Calculated properties

Within r2SCAN-D4//ωB97X-D3(BJ), gaseous OCH2CF3 (name: 2,2,2-trifluoroethoxyl radical) (remark: not checked against measurements) is found to have a vertical IP of 11.16 eV, a first adiabatic ionization energy (cation relaxes to a rearranged structure) of 7.95 eV, a vertical electron affinity (VEA) of 2.11 eV and a vertical detachment energy of the anion of 2.54 eV.
The reaction Y* + 3 F* + 3 SiCl4(g) → Y vacancy + YCl3(g) + 3 SiFCl3(g) at a top Y atom (originally bonded to 3 O and 3 F) on fluorinated bixbyite Y2O3(111), with 3.1 F per nm² (1.94 nm² cell) was studied in HSE06-D3(BJ)//r2SCAN+rVV10 (remark: r2SCAN+rVV10 missed its lab check on which materials etch), where its energy change of the overall reaction per etched atom equals 7.18 eV.